Crystal  Symmetry  System  Theory  Remark  Result
formation of Sb(N(CH$_{3}$)$_{2}$)2(SiH$_{3}$) and HN(CH$_{3}$)$_{2}$ from Sb(N(CH$_{3}$)$_{2}$)3 and SiH$_{4}$ in the gas phase  -  -  PBE0-D3(BJ)//ωB97X-D3(BJ)  not checked against measurements  ΔH‡ (298 K, singlet path, vs. separated reactants) 96.7 kJ/mol
InGaZnO4  -  recoiling O atom, layered, Ga/Zn-ordered structure, axes b < a < c, bonded to 1 Ga and 3 In, 182-atom cell at 0 K, kicked along [-1 0.49 -0.37], 60° from pointing at a bonded neighbour, on a line that passes 0.8 Å from the Zn atom 3.7 Å ahead, one trajectory after a recoil of 20.6 eV  r²SCAN molecular dynamics  may be off, as a trajectory didn't conserve energy well; may depend on the k-points and the cell's size  ΔE$_{pot}$ at 314.73 fs (relative to the pristine crystal) 12.88 eV; ΔE$_{pot}$ at 468.48 fs (relative to the pristine crystal) 10.86 eV; ΔE$_{pot}$ at 700.97 fs (relative to the pristine crystal) 8.94 eV
HF-modified AlN(0001) (2.0 HF adsorbed per nm², top Al initially 75% NH$_{2}$-capped and 25% NH$_{3}$-capped)  -  1.00 nm² cell  rev-vdW-DF2//r²SCAN+rVV10  the polar slab has an unscreened field  shift of the vacuum level from the unmodified surface, relative to the potential deep in the slab -0.01 eV
amorphous HfO$_{2}$ with 6.7 OH groups/nm²  -  C atom (in C12H29N3Ta; bonded to 2 H, N and C; one of 4 alike) of the adsorbed product of the step O-H* + Ta(NtBu)(NEt2)3 → O-Ta(NtBu)(NEt2)2* + HNEt2, coverage 0.84 per nm²  r²SCAN ΔSCF on r²SCAN+rVV10 geometries  not checked against measurements; one small patch, and a learned potential made the glass; the product may have lower forms  core-level C 1s binding-energy shift (relative to C bonded to 2 H, N and C in gaseous Ta(NtBu)(NEt2)3, a mean over 6 such atoms) -0.84 eV; initial-state part of the C 1s shift (relative to C bonded to 2 H, N and C in gaseous Ta(NtBu)(NEt2)3, a mean over 6 such atoms) -0.13 eV; final-state (screening) part of the C 1s shift (relative to C bonded to 2 H, N and C in gaseous Ta(NtBu)(NEt2)3, a mean over 6 such atoms) -0.71 eV
La-V co-doped m-ZrO$_{2}$ (P21/c), 9.38 cat% La and 9.38 cat% V  -  stress-free, one quasi-random Zr26La3V3O64 cell  r²SCAN  not checked against measurements  shortest edge length of the pseudo-cubic unit cell 5.176 Å; intermediate pseudocubic lattice constant 5.213 Å; longest pseudocubic lattice constant 5.430 Å
W  Im$\bar{3}$m  vacancy-mediated migration of bismuth, on W's site, paired with a vacancy of W  RPBE on r²SCAN geometries  the same calculation in r2SCAN missed its lab check on differences between solutes  E$_{a}$ for diffusion, equilibrium c$_{v}$ 4.32 eV; extrinsic diffusion activation energy (fixed vacancy concentration) 1.08 eV
amorphous In-Zn oxide (In:Zn = 1:5)  -  Zn atom (bonded to 4 O at 1.95 to 2.04 Å), defect-free, quenched sample 5  HSE06 on r²SCAN geometries  such values missed their lab check; a learned potential made the glass  ⁶⁷Zn NMR quadrupolar coupling parameter C_Q 32.8 MHz
a 3-atom Fe cluster on α-cristobalite SiO2(101) with 4.9 single silanols per nm²  -  lowest heaped or upright form  r²SCAN+rVV10  -  r$_{min}$(Fe-Fe) within the cluster 2.23 Å; closest contact with a surface O atom 2.14 Å; sum of the Bader charges of the cluster atoms 0.16 e; Hirshfeld net spin population N↑ − N↓ of the cluster 9.9 μB; adhesion energy relative to the free cluster frozen in its supported geometry (positive = bound) 1.36 eV
gaseous HfCl(NMe2)  -  name: chloro(dimethylamido)hafnium  G0W0@ωB97X-D3(BJ)//ωB97X-D3(BJ)  not checked against measurements; the spin-orbit correction may lower a closed shell slightly too much  binding energy of occupied level 1, counted from the highest, with levels of like energy grouped 6.7 eV; binding energy of occupied level 2, counted from the highest, with levels of like energy grouped 9.3 eV; binding energy of occupied level 3, counted from the highest, with levels of like energy grouped 11.4 eV; binding energy of occupied level 4, counted from the highest, with levels of like energy grouped 11.7 eV; binding energy of occupied level 5, counted from the highest, with levels of like energy grouped 12.1 eV; binding energy of occupied level 6, counted from the highest, with levels of like energy grouped 12.7 eV
silicon dangling bond with two Si neighbors and one O neighbor, near the interface between Si(001) and Al$_{2}$O$_{3}$  -  0.6 Å into the Si from interface 1, the upper (001) face of Si against Al2O3, total charge 0, reaction: Si• + H2 → Si-H + H  LC-ωPBE  one path at one site in one model; may include a change elsewhere in the stack; the same calculation in HSE06 missed its lab check  reaction energy from isolated reactants to isolated products 0.96 eV
bare Ru(0001)  -  band of the Ru-O stretch of O bonded to Mo and Ru (one mode per cell) at the reacting site after the step MoO2Cl* → MoO2* + Cl* (earlier: MoO2Cl2 dissociates at its bond to Cl), 1.0 nm² cell  GGA-PBEsol  such values missed their lab check in r2SCAN+rVV10; the product may have lower forms  harmonic frequency 399 cm⁻¹
H_i in a-Sn-Zn-O (Sn:Zn = 1:2)  -  mean over samples  HISS + transition-state theory with r²SCAN prefactors  a learned potential made the glass; the activation energy is too high, to judge by measurements on In-Ga-Zn oxides  E$_{a}$ of defect diffusion in charge state +1, 100–400 °C 1.26 eV
gas-phase DI process e⁻ + Mg(OAc)$_{2}$ → 2e⁻ + Mg(OAc)⁺ + OAc  -  -  CCSD(T)//ωB97X-D3(BJ)  not checked against measurements  0 K thermochemical threshold energy 12.40 eV
bare Au(111) following oxygen adsorption, 6.9 × 10¹⁴ cm⁻² O added  -  0.87 nm² cell  r²SCAN+rVV10  a rebuilt layer, which a real surface needn't reach; from a provisional projection  ICOHP_avg before modification (unbroken backbonds to Au neighbors, lifted surface Au coordinated to 4 added O) -0.74 eV; average ICOHP of the intact back bonds to Au after modification, for a lifted surface Au atom bonded to 4 added O -0.06 eV
elementary reaction SiH$_{2}$I$_{2}$* → SiH$_{2}$I* + I* on the Si-terminated (111) surface of C54-phase TiSi$_{2}$ at a preadsorbed Cl coverage of 10.3 nm⁻²  -  1.36 nm² cell  r²SCAN+rVV10//rev-vdW-DF2  the same calculation in rev-vdW-DF2 missed its lab check on clean surfaces' barriers; the surface itself rearranges; the layer rearranges into a higher form than its reference, and a lower one may exist; an adsorbed state may be short-lived; the layer rearranges into a lower form than its reference; the layer has a lower arrangement that the search missed; the barrier may be too high, as the path starts above the reactants' lowest state; counts from the reactant's rearranged layer; the top may be too high, as its layer is in a higher form than the reactant's; may include a further rebuilding of the surface; no saddle was found on the path  maximum energy along the proposed path relative to the separately adsorbed products 2.40 eV
bixbyite In$_{2}$O$_{3}$  -  complex formed by hafnium substituting for indium and zinc substituting for indium (HfIn–ZnIn), charge 0, on the In site with 6 O at 2.13 to 2.23 Å and the In site with 6 O at 2.18 Å, atom: Hf with 6 O at 2.03 to 2.19 Å, part of the defect  HSE06 ΔSCF on r²SCAN geometries  such values missed their lab check, which had only other elements; the frozen core may make Hf's shifts 10 to 20% too large  Hf 4f core-level binding energy shift relative to substitutional Hf on the In site in charge state +1 -0.50 eV
surface step acac* → CH$_{3}$C(O)CHC(CH$_{2}$)O* + H* on the Al-terminated Ni$_{2}$Al$_{3}$(10$\bar{1}$1) surface  -  acac: acetylacetonate  rev-vdW-DF2  this method missed its lab check  E$_{TS}$ − E$_{IS}$, with the adsorbed reactant as initial state 0.81 eV
2H-WSe2 (P63/mmc) with F on 1% of the Se sites (3.2×10²⁰ cm⁻³)  -  bulk layered crystal, periodic array of neutral dopants, at the undoped r2SCAN+rVV10 lattice, site symmetry m, no spin-orbit coupling  r²SCAN on r²SCAN+rVV10 geometries  not checked against measurements; another form is close in energy, and other methods may prefer it; one dopant per cell can't show mixed charge states  number of mobile carriers per dopant in the bands of the host 0.00
beta-Si$_{3}$N$_{4}$  -  iridium in an interstitial position (Ir$_\text{i}$), charge +2, spin 1/2, about Ci symmetry, nucleus: N with 3 Si at 1.78 to 1.81 Å and 1 Ir at 2.26 Å, 2.26 Å from the atom with the most spin, mean of 2 alike  HSE  -  smallest-magnitude principal value of the ¹⁴N hyperfine tensor 1.62 MHz; principal component of A(¹⁴N) with the second-largest magnitude 1.71 MHz; largest-magnitude principal value of the ¹⁴N hyperfine tensor 2.68 MHz; core spin-polarisation contribution to the ¹⁴N Fermi contact term 0.03 MHz
breakup of surface-bound SiH$_{2}$Br into an adsorbed SiHBr fragment and one hydrogen adatom on the scandium/silicon-terminated (010) face of ScSi (c the shortest axis, b the longest)  -  -  r²SCAN+rVV10//rev-vdW-DF2  the same calculation in rev-vdW-DF2 missed its lab check; a bond is so stretched that an adsorbate may be little more than its pieces; the saddle has no imaginary mode on a rigid slab; the top lies below the separated reactants or products  E$_{TS}$ − E$_{IS}$, with the adsorbed reactant as initial state 0.64 eV
gas-phase ligand exchange NbH3Cp2 + AlCl3 → NbH2Cp2Cl + AlHCl2  -  -  PW6B95-D3(BJ)//ωB97X-D3(BJ)  not checked against measurements; the saddle lies below the separated products  ΔH‡ (298 K, singlet path, vs. separated reactants) -15.0 kJ/mol
4H-SiC  P6$_{3}$mc  complex formed by boron substituting for carbon and chlorine substituting for carbon (BC–ClC), 4H polytype, charge -1, spin 1/2, on the hexagonal site of C and the quasi-cubic site of C, about C1 symmetry, nucleus: Si with 4 C at 1.89 to 1.90 Å and 1 Si at 2.64 Å, 2.64 Å from the atom with the most spin  HSE  -  integrated spin magnetization in the atom's Voronoi volume 0.059 electrons; l = 0 projected spin population in the atom's PAW sphere 0.001 electrons; p-projected spin magnetization within the atom's PAW sphere 0.002 electrons; d contribution to the site's PAW-sphere spin magnetisation 0.015 electrons
hexagonal La2O3  P-3m1  Hf on La's site next to a vacancy of O, charge -2, spin 3/2, on the O site with 4 La at a mean 2.39 Å, about C3v symmetry, nucleus: O with 4 La at 2.35 to 2.48 Å, 5.89 Å from the atom with the most spin  HSE  the ground state is unsure  a$_{iso}$(¹⁷O) -2.24 MHz; ¹⁷O dipolar hyperfine coupling T (A∥ = a$_{iso}$ + 2T) -0.23 MHz; ¹⁷O quadrupole coupling constant -0.68 MHz; EFG asymmetry parameter η 0.00; integrated spin magnetization in the atom's Voronoi volume 0.007 electrons; l = 0 projected spin population in the atom's PAW sphere 0.001 electrons
α-Al2O3  R-3c  Ge on Al's site next to Mg on Al's site, charge +1, spin 1/2, about C1 symmetry  r²SCAN on HSE06 geometries  HSE06, which gave the structure, may spread the hole too far  total net spin on aluminum atoms -0.01 electrons; total net spin on germanium atoms 0.00 electrons; total net spin on magnesium atoms 0.00 electrons; total net spin on oxygen atoms 1.01 electrons
interstitial W in a-SiCN:H with 21 at.% H  -  charge 0, mean over cells' lowest sites  r²SCAN+rVV10 on r²SCAN geometries  not checked against measurements; the glass is a bond-switching model; the guest binds to a flaw of the glass in some cells; the glass settled further in some cells  solution energy with respect to elemental bulk W 1.04 eV; solution energy relative to a free W atom -7.31 eV
SiO2 on Si0.5Ge0.5(001) strained to Si  -  Si dangling bond (backed by two Si and one Ge, a model of the Pb1 centre) near the interface, 1.0 Å into the Si0.5Ge0.5 from interface 1, total charge 0, reaction: Si• + H2O → Si-OH + H  r²SCAN  one path at one site in one model; the released atom ends up bonded, not free; an end point may not be fully relaxed; the products have a lower arrangement; the end differs between HSE06 and r2SCAN; not checked against measurements  reverse activation energy 0.92 eV; energy change of the reaction (products minus reactants) 0.84 eV
bare GaN(10-10)  -  C atom (bonded to 2 H and C, and to N of the surface) of intact adsorbed C2H4, coverage 1.01 per nm²  r²SCAN on r²SCAN+rVV10 geometries  -  C Bader charge (ground state) 0.32 e; Bader atomic charge q(C) in the core-hole final state, hole charge counted -0.77 e; increase in the adsorbate's Bader electron population with the core hole (an overestimate of the charge transfer) 0.68
TiSi  Pnma  randomly distributed Ti_Si substitutional defects, 3.1 per 100 lattice sites, or 6% of the Si sites, begun with parallel moments, atoms at rest, averaged over directions, two spin channels in parallel  r²SCAN + Kubo-Greenwood on PBEsol geometries  spin mixing could raise it; may be somewhat high, as the method gives the perfect crystal a resistivity too; the host has few or slow carriers, so it may be off severalfold; this functional tends to overestimate metals' moments; relaxed without spin  ρ$_{0}$ 146 micro-ohm cm; specific residual resistivity of the defects ρ$_{0}$/c 47 μΩ cm per % of sites
protonolysis reaction B(CH$_{3}$)$_{3}$(g) + CH$_{3}$CH$_{2}$OH(g) → B(CH$_{3}$)$_{2}$(OCH$_{2}$CH$_{3}$)(g) + CH$_{4}$(g)  -  -  r²SCAN-D4//ωB97X-D3(BJ)  the same calculation in ωB97M-V missed its lab check on activation energies  ΔH‡ (298 K, singlet path, vs. separated reactants) 62.7 kJ/mol
GaSb (F-43m) with Cd on 3.12% of the Ga sites (5.5×10²⁰ cm⁻³)  -  periodic array of neutral dopants, at the undoped r2SCAN+rVV10 lattice, no spin-orbit coupling  r²SCAN  not checked against measurements  free holes per dopant 1
zinc-blende GaP  F-43m  Si on Ga's site next to a vacancy of Ga, charge -1, spin 1/2, about C1 symmetry, nucleus: Si with 4 P at 2.22 to 2.30 Å, part of the defect, 4.54 Å from the atom with the most spin  DD-PBE0 on HSE06 geometries  the isotropic part lacks core polarization  ²⁹Si isotropic hf coupling (A$_{xx}$ + A$_{yy}$ + A$_{zz}$)/3 2.02 MHz; b(²⁹Si) (A∥ = a + 2b) -0.17 MHz
gas-phase dissociative ionization e⁻ + SiMe3(OiPr) → SiMe3⁺ + OiPr + 2 e⁻  -  -  CCSD(T)//ωB97X-D3(BJ)  not checked against measurements  0 K thermochemical threshold energy 11.46 eV